{"compound": "Ni7Cu5", "space_group": "Pmm2", "method": "r²SCAN", "enthalpy of formation [eV per atom]": 0.04}
{"compound": "NaO", "space_group": "Cmce", "system": "(110) surface, 6.4 Å film", "method": "r²SCAN+D3(BJ)-ATM", "ionization potential (IP) [eV]": 3.42}
{"compound": "La3Bi2Te", "space_group": "Immm", "system": "(100) surface, 9.2 Å film", "method": "r²SCAN", "vacuum work function [eV]": 3.14}
{"compound": "SrTiSn3", "space_group": "P63/mmc", "method": "r²SCAN", "cell parameter a [Å]": 6.952, "c [Å]": 6.333}
{"compound": "Ti₂FeSi₂", "space_group": "C2/m, no. 12", "system": "(010) surface, t_film = 3.7 Å", "method": "HSE06", "density of states within about 0.2 eV of the Fermi energy [states/eV per atom]": 0.410}
{"compound": "Ag₅Zr", "space_group": "C2/m, no. 12", "method": "PBEsol", "lowest Γ-point phonon frequency excluding acoustic modes (imaginary reported as negative) [1/cm]": 74.32}
{"compound": "Co₂ZrAs₂", "space_group": "P4/nmm, no. 129", "system": "(100) surface, t_film = 4.0 Å", "method": "PBEsol+DMFT", "maximum dynamically screened moment of a d shell in the paramagnetic state [Bohr magnetons]": 0.272, "maximum instantaneous local moment of a d shell [Bohr magnetons]": 1.451, "mass enhancement m*/m": 1.388}
{"compound": "GaCr₃Zn₂Se₈", "space_group": "R3̄m, no. 166", "system": "point defect V_Se× (next to 2 Cr, 1 Ga and 1 Zn), calculated in a cell of 28 atoms", "method": "r²SCAN", "remark": "not the ground state; doubtful: the moment doesn't fit the electron count, so bands are partly filled on this k-mesh", "M_tot per cell [Bohr magnetons]": 19.78, "maximum local spin moment [Bohr magnetons]": 3.443}
{"compound": "NiPtFe₂", "space_group": "R3̄m, no. 166", "method": "r²SCAN", "mean atomic volume [Å3/atom]": 12.8}
{"compound": "Ru₅V₃", "space_group": "Pbam, no. 55", "method": "PBEsol", "remark": "without LO-TO splitting", "highest-frequency Γ mode without LO–TO splitting [1/cm]": 298}
{"compound": "AlPt₅", "space_group": "P6̄2m, no. 189", "system": "(101̄0) surface, t_film = 16.6 Å", "method": "PET-OMat-S (machine-learned potential)", "E_surf [J/m^2]": 1.65}
{"compound": "ZnLa₂N₂", "space_group": "I4/mmm, no. 139", "system": "point defect O_N, site fraction 1/10", "method": "PBEsol", "remark": "doubtful: the cells may differ in a second way, such as a distortion that only some of them made, so their differences needn't come from the stated change", "density of states within about 0.4 eV of the Fermi energy [states/eV per atom]": 0.306}
{"compound": "InPdTi₆", "space_group": "Pm3̄, no. 200", "system": "point defect Au_Pd, site fraction 1/4", "method": "rVV10", "substitution energy [eV]": -0.16}
{"compound": "Ga₄La₉", "space_group": "I4/m, no. 87", "system": "(110) surface, t_film = 8.6 Å", "method": "PBEsol", "calculated energy gap [eV]": 0.00}
{"compound": "WP₂", "space_group": "C2/m, no. 12", "system": "point defect N_P (6-fold site), site fraction 1/24", "method": "optPBE-vdW", "density of states within about 0.4 eV of the Fermi energy [states/eV per atom]": 0.346}
{"compound": "CoErSi₂", "space_group": "Cmcm, no. 63", "method": "r²SCAN", "calculated energy gap [eV]": 0.00}
{"compound": "Al₃BN₂P₂", "space_group": "P3m1, no. 156", "system": "(112̄0) surface, t_film = 4.9 Å", "method": "r²SCAN+D3(BJ)-ATM", "ionization potential (IP) [eV]": 5.49}
{"compound": "GaCuSe₂", "space_group": "I4̄2m, no. 121", "method": "PET-MAD-S 1.6 (machine-learned potential)", "bulk modulus [GPa]": 31, "measured": "GaCuSe2 (chalcopyrite, I-42d): bulk modulus 71 GPa"}
{"compound": "ordered Hf₂Ni₂AlSb₀.₅As₀.₅", "space_group": "I4̄, no. 82", "method": "WC", "remark": "doubtful: it includes the strain energy of another functional's geometry", "enthalpy of formation [eV per atom]": -0.69}
{"compound": "MgV2O4", "space_group": "I41/amd", "system": "Pb substituting for V, 1 in 8", "method": "r²SCAN", "remark": "doubtful: the reference from which the result counts may be unsound", "substitution energy [eV]": 5.28}
{"compound": "chalcopyrite ZnGeP₂", "space_group": "I4̄2d, no. 122", "system": "point defect Re_Ge, site fraction 1/8", "method": "r²SCAN+D3(BJ)-ATM", "M_tot per cell [Bohr magnetons]": 0.941, "maximum local spin moment [Bohr magnetons]": 0.455}
{"compound": "Ni₆SiS₂", "space_group": "I4mm, no. 107", "system": "(100) surface, t_film = 3.5 Å", "method": "r²SCAN", "vacuum work function [eV]": 4.74}
{"compound": "Ti2NbAl5", "space_group": "I4/mmm", "system": "(100) surface, 5.9 Å film", "method": "HISS", "remark": "doubtful: it includes the strain energy of another functional's geometry", "E_surf [J/m^2]": 1.99}
{"compound": "VTa₂C₂", "space_group": "R3̄m, no. 166", "system": "(112̄0) surface, t_film = 4.6 Å", "method": "r²SCAN", "vacuum work function [eV]": 3.69}